Ni-Pt-Cu compound Ni$_{3}$Pt$_{4}$Cu [P4/mmm]; MACE-MPA-0 (machine-learned potential) (remark: without LO-TO splitting); top optical phonon 227 cm⁻¹
ordered Cd$_{0.5}$Hg$_{0.5}$Se$_{0.25}$Te$_{0.75}$ [Fmm2]; PET-OMAD-S (machine-learned potential) (remark: without LO-TO splitting); top optical phonon 173 cm⁻¹
NiWO4 [P2/c], at 6 GPa; r2SCAN; longest distance from Ni to its first shell of neighbours 2.033 Å; change in volume -3.127 %
yttrium gallium lead germanide (Y$_{3}$Ga$_{2}$PbGe) [Cm]; mBEEF; density of states within about 0.2 eV of the Fermi level 0.562 states/eV per atom
Ti-Mo compound Ti$_{5}$Mo [P$\bar{3}$m1]; HSE06; density of states within about 0.2 eV of the Fermi level 1.181 states/eV per atom
Cd2HgTe3 [I4/mmm]; HSE06; density of states within about 0.2 eV of the Fermi level 0.344 states/eV per atom
ScHfAs [P4/nmm]; PET-OMAD-S (machine-learned potential); volume 19 Å³ per atom
Nd-Cu-Al compound NdCuAl [P$\bar{6}$2m]; r2SCAN; volume 20 Å³ per atom
Ti-Ag compound Ti$_{2}$Ag$_{3}$ [Cmcm]; PET-OMat-S (machine-learned potential); lowest optical phonon at the zone centre (negative if imaginary) 79.42 cm⁻¹
lead cadmium selenide (PbCdSe$_{2}$) [P6$_{3}$mc], uniaxial strain ∥ [11$\bar{2}$0]: -4.5%; PBEsol; mean electron mass 0.25 electron masses
C$_{4}$H$_{11}$NO$_{2}$Se [Pmn2$_{1}$]; rVV10; bulk modulus 14 GPa
titanium tin selenide (Ti$_{2}$SnSe$_{6}$) [P$\bar{3}$1m]; HLE17; density of states within about 0.2 eV of the Fermi level 0.235 states/eV per atom
hafnium tin platinum sulfide (HfSnPt$_{2}$S$_{8}$) [C2/c]; LAK; hole mass (harmonic mean over directions) 1.020 m_e
tantalum sulfide (Ta$_{5}$S$_{8}$) [C2/m], at a pressure of 3 GPa; r²SCAN+D3(BJ); lattice constant a 24.92 Å; lattice constant b 3.230 Å; lattice constant c 5.700 Å; density 8.601 g/cm³; mean distance to the nearest neighbour 2.436 Å; shortest distance from S to its first shell of neighbours 2.410 Å
Mo-Cu-Al compound MoCuAl$_{2}$ [P4/mmm], biaxially strained by +2.4% in the (100) plane; PET-MAD-S 1.6 (machine-learned potential); volume 14 Å³ per atom
LiFeBr2I2 [C2], +1.5% biaxial strain in the (001) plane, other dimensions held; PBEsol; largest spin moment on one atom 3.575 μB; energy relative to the unstrained cell 0.803 meV/atom; mean in-plane stress, positive in tension 0.242 GPa
Sr-Fe-Sn compound SrFeSn$_{3}$ [I4mm]; r2SCAN; volume 26 Å³ per atom
W-Ru-Co compound W$_{2}$Ru$_{7}$Co [P3m1], +2.25% shear deformation between [1$\bar{1}$00] and [0001]; r2SCAN; net moment 0.1 μB per atom
Mn-Pt-Fe compound MnPt$_{4}$Fe$_{5}$ [P4/m]; SevenNet-0 (machine-learned potential) (remark: without LO-TO splitting); top optical phonon 226 cm⁻¹
calcium plutonium oxide (CaPuO$_{4}$) [R$\bar{3}$m]; WC; net moment 0.3 μB per atom
zirconium tantalum carbide (ZrTa$_{3}$C$_{2}$) [C2/m]; SCAN (remark: doubtful: it includes the strain energy of another functional's geometry); energy of formation -0.6 eV per atom
CoPtAgCu [Pmm2]; r2SCAN; density of states within about 0.2 eV of the Fermi level 0.539 states/eV per atom; mean Fermi velocity 4.876 10⁵ m/s; spin polarisation near the Fermi level -43.70 %; shear modulus (Hill average) 46.39 GPa; Young's modulus (Hill average) 127.4 GPa; largest spin moment on one atom 2.188 μB
indium vanadium fluoride (In$_{2}$VF$_{6}$) [C2/m], (110)-layered antiferromagnetic order; BEEF-vdW (remark: doubtful: it includes the strain energy of another functional's geometry); energy relative to the ferromagnetic start -11.98 meV per V atom
molybdenum carbide (Mo$_{5}$C$_{3}$) [I4/mcm], at a pressure of 4 GPa; r2SCAN; volume 11 Å³ per atom